DFT results

The point defect Ni_Pt (site 1 of 2) in La3IrPt2 [C2/m, #12] (1 of 12 replaced) was studied in PBEsol, where its density of states within about 0.4 eV of the Fermi level equals 0.595 states/eV per atom.